1. TaCo4Al3 (P4/mmm, No. 123): HSE06 atomic volume 12 Å3/atom
2. SrAgAs (Immm): PBEsol (remark: without LO-TO splitting) highest optical phonon frequency at Γ 188 cm⁻¹
3. WSi (P213, No. 198), at the lattice parameters of CrSi: r2SCAN ⟨dNN⟩ 2.309 Å, ⟨dNN⟩ (W site, 13-fold coordination) 2.608 Å
4. Ti2TaC (P63/mmc, No. 194), at 10 GPa: PET-MAD-S 1.6 (machine-learned potential) atomic volume 14 Å3/atom
5. Al7InAs8 (P-3m1, No. 164): r2SCAN+D3(BJ) electronic density of states near the Fermi level (within about 0.4 eV) 0.208 states/eV per atom
6. Mn3AlB4 (Pmmm, No. 47), under biaxial strain of -2% in the (001) plane: SevenNet-l3i5 (machine-learned potential) (remark: doubtful: it relaxed to a cell whose proportions differ from the given one's by over 8%) atomic volume 8 Å3/atom
7. Hf2Mn (I4/mmm): rMS-RPBEl atomic volume 18 Å3/atom
8. LiAuH2S2 (Pm, No. 6): PBEsol calculated E_gap 0.7 eV
9. Rb2LiAsF6 (Fm-3m, No. 225): r2SCAN E_f -2.7 eV/atom
10. Zr2MnRh (Cmmm, No. 65): MACE-MPA-0 (machine-learned potential) isotropic shear modulus μ (Hill approximation) 53.12 GPa, E_Hill 140.2 GPa, polycrystalline Poisson's ratio ν (Hill average) 0.320, polycrystalline longitudinal elastic wave velocity vl 4.927 km/s, S-wave velocity of the polycrystalline material 2.535 km/s, Debye temperature from elastic constants 328.1 K
11. Nb2Se3 (P21/m), +1.2% biaxial strain in the (100) plane: PBEsol+D3(BJ)-ATM electronic density of states near the Fermi level (within about 0.2 eV) 0.441 states/eV per atom, strain-induced change in total energy 3.066 meV per atom, average in-plane stress (tensile positive) 2.145 GPa
12. IrNi5 (P-62m, No. 189): v2-sregTM electronic density of states near the Fermi level (within about 0.2 eV) 1.383 states/eV per atom, spin polarisation near the Fermi level -61.53 %, highest spin magnetic moment among all atomic sites 0.765 Bohr magnetons
13. VIr4Fe3 (I4/mmm, No. 139): r2SCAN (remark: not the ground state; doubtful) electronic density of states near the Fermi level (within about 0.2 eV) 0.816 states/eV per atom, spin polarisation near the Fermi level -24.98 %, isotropic shear modulus μ (Hill approximation) 96.86 GPa, E_Hill 256.6 GPa, elastic constant C11 331.3 GPa, elastic constant C12 163.0 GPa
14. K2MoF6 (P-3m1, No. 164): MACE-MPA-0 (machine-learned potential) incompressibility 15 GPa
15. Cu9In2Ge (P4/mmm, No. 123): PBEsol atomic volume 13 Å3/atom
16. Sr2CaB2Se6 (C2/m), on the lattice of Ba2CaB2Se6: N12 hole effective mass mh* harmonically averaged over directions 0.625 m_0
17. FeIr2Co (Pmmn), -1% biaxial strain in the (001) plane: MS-B86bl electronic density of states near the Fermi level (within about 0.2 eV) 0.964 states/eV per atom, spin polarisation near the Fermi level 41.39 %, highest spin magnetic moment among all atomic sites 2.326 Bohr magnetons
18. SrBi2S6 (P-31m, No. 162): PBEsol electronic density of states near the Fermi level (within about 0.2 eV) 0.456 states/eV per atom
19. Cd2Hf7O16 (R-3): SevenNet-0 (machine-learned potential) isotropic shear modulus μ (Hill approximation) 66.09 GPa, E_Hill 176.4 GPa, elastic constant C11 267.6 GPa, elastic constant C12 133.4 GPa, elastic constant C13 129.1 GPa, elastic constant C33 280.4 GPa
20. Ca2GeS4 (P21/m, No. 11), -2.4% [001] uniaxial strain: vdW-DF-cx calculated direct band gap 2.145 eV
21. Lu2Ni2O7 (Fd-3m): HSE06 density 8.497 g/cm^3, ⟨dNN⟩ 1.934 Å, a-axis lattice constant 9.675 Å, ⟨dNN⟩ (Lu site, 2-fold coordination) 2.095 Å
22. Ca3NiMnO6 (R-3c, No. 167), under biaxial strain of -3.6% in the (11-20) plane: PBEsol (remark: not the ground state) onset of the high-absorption region (α ≥ 10/μm) 2.959 eV, extinction coefficient at 589 nm 0.196, real part of the complex refractive index at 193 nm 2.061, extinction coefficient at 193 nm 1.050
23. AuGaCl4 (P-1, No. 2): rev-vdW-DF2 E_f -0.9 eV/atom
24. InNbF8 (Amm2, No. 38): evGW0@r2SCAN onset of the high-absorption region (α ≥ 10/μm) 9.887 eV, optical reflectance for 589 nm light 4.030 %, real part of the complex refractive index at 589 nm 1.502, extinction coefficient at 589 nm 0.000, real part of the complex refractive index at 193 nm 1.589, extinction coefficient at 193 nm 0.000